A Si_Ge center in Ca5 Ga1 Ge2 (I4/mcm) (1 out of 8) was studied in HSE06, where its electronic density of states near the Fermi level (within about 0.4 eV) equals 0.489 states/eV per atom. Within PBEsol, Cd1 Ce1 Pd1 (P-62m) is found to have a mean atomic volume of 21.7 Å^3/atom. Within r2SCAN+D3(BJ), a sheet of S3 Se1 W2 (P21/m) (1 layer thick) is found to have a computed Eg (direct) of 1.888 eV. Within r2SCAN+rVV10, double perovskite Ca2OsInO6 (remark: not the ground state) is found to have a computed largest energy gap near the Fermi level of 0.883 eV and a computed HOMO-LUMO energy gap ΔEHL of 0.883 eV. Ag2 Bi1 O2 S2 Sb1 (Imma) was studied in OFR2 (remark: doubtful: it includes the strain energy of another functional's geometry), where its ΔHf equals -0.66 eV per atom. The (11-20) surface of CdHg2Zn2S5 (R3m) (4.0 Å film) was studied in HSE06, where its average nearest-neighbor distance ⟨dNN⟩ equals 2.353 Å, its vertical distance between the film's topmost and bottommost nuclei equals 2.599 Å and its minimum atomic pair distance r_min equals 2.254 Å. Within HSE06, Ce1 Fe2 P2 (I4/mmm) is found to have a computed band gap Eg of 0.00 eV. The (110) surface of Fr2PdH6 (Fm-3m) (6.4 Å film) was studied in PET-MAD-S 1.6 (machine-learned potential), where its surface energy γ equals 0.14 J m-2. Ba1 Sb2 Th1(11-20) (R-3m) (4.6-Å-thick slab) was studied in PBEsol, where its computed Eg (direct) equals 1.153 eV. Within r2SCAN+D4, a Va_P (q = 0) center (site 3 of 3) in Al3 As1 In1 P3 (Pmm2) (supercell size: 64 atoms) is found to have a total spin magnetic moment of the cell of 1 μB and a maximum spin magnetic moment on a single atom of 0.065 μB. Within PBEsol+DMFT, an Ir_Pt center (next to 1 Al, 7 Ni and 4 Pt) in Al1 Ni5 Pt6 (C2/m) (16.7% Ir doping) is found to have a maximum long-time d-shell magnetic moment in the paramagnetic phase of 0.342 μB and a largest instantaneous d-shell magnetic moment of 1.072 μB. Al2 Cu3(10-11) (R-3m) (9.3-Å-thick slab) was studied in r2SCAN-L, where its electron work function equals 4.34 eV. Within MS-PBEl, a Va_V (q = 0) center in Co4 Hf1 V1 (F-43m) (supercell size: 24 atoms) (remark: doubtful) is found to have a total spin magnetic moment of the cell of 17.77 μB. As2 Au3 K3 (R-3m) was studied in PBEsol+D3, where its mean atomic volume equals 25.5 Å^3/atom. Within PBEsol, Zn substituting for Al (12-fold site) in ScMn4Al8 (C2/m) (1 in 16) is found to have an electronic density of states near the Fermi level (within about 0.4 eV) of 0.694 states/eV per atom. Mo substituting for Cr in CrCo2Ga (Fm-3m) (1 in 8) was studied in PBEsol, where its electronic density of states near the Fermi level (within about 0.4 eV) equals 0.886 states/eV per atom, its spin polarization near EF equals 80.04 %, its total spin magnetic moment of the cell equals 24.04 μB and its maximum spin magnetic moment on a single atom equals 1.700 μB. Within vdW-DF, V4 W5(100) (I4/mmm) (9.2-Å-thick slab) (remark: doubtful: it includes the strain energy of another functional's geometry) is found to have a surface energy γ of 3.28 J m-2. LaAu6 (C2/c) was studied in r²SCAN, where its electronic density of states near the Fermi level (within about 0.4 eV) equals 0.350 states/eV per atom. An Ir_In center in Ga1 In1 S3 (P61) (1 out of 6) was studied in PBEsol, where its substitution energy E_sub equals 1.94 eV. Within r²SCAN, Al5 Ga1 Sb6 (Pmm2) is found to have a computed largest energy gap near the Fermi level of 1.276 eV and a computed HOMO-LUMO energy gap ΔEHL of 1.276 eV. A Tl_Hg center in Ag2 Hg1 S2 Sn1 Te2 (C2) (1 out of 4) was studied in r2SCAN+D3(BJ)-ATM (remark: doubtful: it includes the strain energy of another functional's geometry), where its substitution energy E_sub equals 0.26 eV. Al2 As3 Ga1(10-10) (P63mc) (10.4-Å-thick slab) was studied in EV93, where its E_vac − E_VBM equals 4.95 eV. Within v2-sregTM, Al5 Mn1 (P6322) is found to have an electronic density of states near the Fermi level (within about 0.4 eV) of 0.419 states/eV per atom. Al1 Ga1 Nb6 (Pm-3) was studied in r²SCAN, where its electronic density of states near the Fermi level (within about 0.4 eV) equals 1.173 states/eV per atom and its formation energy referenced to the Pm-3n phases of Nb3Al and Nb3Ga equals -3.196 meV per atom. Au2 Ga2 La1 Zn1(10-10) (P-3m1) (11.4-Å-thick slab) was studied in r2SCAN+SOC, where its electronic density of states near the Fermi level (within about 0.2 eV) equals 0.528 states/eV per atom. A neutral Ca-on-Ga antisite (site 2 of 3) in Ca2Pt3InGa4 (P-4m2) (30-atom cell, from the pure elements) was studied in PET-OMat-S (machine-learned potential), where its formation enthalpy equals 0.56 eV. A Pb_Sn center in hexagonal Ti3Sn (1 out of 6) was studied in MACE-MPA-0 (machine-learned potential), where its substitution energy E_sub equals 0.93 eV. Within r2SCAN+D3(BJ), In1 S1 Sb1 Te2 (Pm) is found to have a direction-averaged hole mass mh (harmonic mean) of 0.465 mₑ. Ag2 Au4 Pd5(010) (P-1) (9.6-Å-thick slab) was studied in HSE06, where its computed band gap Eg equals 0.00 eV. An O_N center (site 3 of 3) in Cr1 N5 Ti4 (R-3m) (20% O doping) was studied in LDA, where its electronic density of states near the Fermi level (within about 0.4 eV) equals 0.539 states/eV per atom, its spin polarization near EF equals 15.44 %, its total spin magnetic moment of the cell equals 2.547 μB and its maximum spin magnetic moment on a single atom equals 2.333 μB. Within WC, an Au_Pd center (site 2 of 4) in Bi1 Fe2 Pd9 (P4/mmm) (1 out of 18) is found to have an electronic density of states near the Fermi level (within about 0.4 eV) of 0.846 states/eV per atom, a spin polarization near EF of -47.36 %, a total spin magnetic moment of the cell of 17.62 μB and a maximum spin magnetic moment on a single atom of 3.445 μB. A Li_Ag center (4-fold site) in Ag2 Al2 La1 (Cmme) (1 out of 12) was studied in r²SCAN, where its lattice constant a equals 6.290 Å, its b equals 6.330 Å, its length of lattice vector c equals 10.74 Å, its average distance from the dopant site to its 4 nearest neighbors equals 2.681 Å and its per-atom volume change ΔV/V0 equals 0.113 %.